Calculated properties

[r2SCAN] Sn₂Cu₃Ni₃ (No. 47), v_{Ni}[0] (next to 6 Cu, 2 Ni and 4 Sn), supercell of 32 atoms: mean outward shift of the defect site's first shell of neighbours = 0.006 Å, largest shift of a host atom = 0.121 Å
[PBEsol] Mn2Fe3Ni5 (P2/m), neutral Mn-on-Ni antisite (site 3 of 3), 30-atom cell (remark: doubtful): mean outward shift of the defect site's first shell of neighbours = -0.020 Å, largest shift of a host atom = 0.103 Å